Computed values

GW (G0W0 from PBE) predicts that KNbO2S (P4mm, #99) (+4.5% isotropic strain within the (001) plane) has a theoretical energy band gap of 2.64 eV. DFT (LDA) predicts that Hf2O6Zr (Immm, #71) has a theoretical energy band gap of 3.41 eV. DFT-PBEsol predicts that HfO4Zr (Cmmm, #65) has a theoretical energy band gap of 3.66 eV. HSE06@PBE gives NaCl-type BrLi a theoretical energy band gap of 6.16 eV. Measurements on BrLi (Fm-3m) find a band gap of 7.6 eV (NaCl structure). GW (G0W0 from PBE) predicts that BaO6PbZr2 (Pmm2, #25) has a theoretical energy band gap of 4.63 eV. DFT-HSE06 gives In2GaAlO6 (R3) a theoretical energy band gap of 3.84 eV. HSE06@PBE gives α-Ga2O3 (R-3c) (+4.5% shear strain between [0001] and [1-100]) a theoretical energy band gap of 4.38 eV. Experiment gives unstrained Ga2O3 (α, corundum, R-3c) a band gap of 5.1 eV. HSE06+D3(BJ) gives a sheet of Sb2Se2Te (+2.25% biaxial strain in its plane) a theoretical energy band gap of 0.88 eV. HSEsol gives InNaO6Si2 clinopyroxene a theoretical energy band gap of 5.42 eV. DFT-PBE gives WMo5N6 (C2/m) a theoretical energy band gap of 0.00 eV. optB88-vdW gives Li3NbS4 (P-43m, #215) (+0.75% isotropic strain within the (001) plane) a theoretical energy band gap of 2.72 eV. DFT-PBEsol gives Ag2Au3Sn (C2/m, #12) (ε_biax = +2.4% in the (001) plane, all other strains zero) a theoretical energy band gap of 0.00 eV. PW91 gives Br2MoP2W (P-6m2, #187) a theoretical energy band gap of 0.00 eV. DFT-PBE gives MoSi6W2 (C222, #21) (-1.2% isotropic strain within the (010) plane) a theoretical energy band gap of 0.00 eV. DFT (LDA) predicts that As2GaIn (Pmm2, #25) has a theoretical energy band gap of 0.00 eV. As measured, Ga0.5In0.5As (alloy) has a band gap of 0.8 eV (polycrystal, 100 K, direct, n = 5e16 to 2.5e18 cm-3, photoconductivity). DFT-PBE gives CoRuSi2V2 (R-3m, #166) (-1.5% isotropic strain within the (0001) plane) a theoretical energy band gap of 0.00 eV.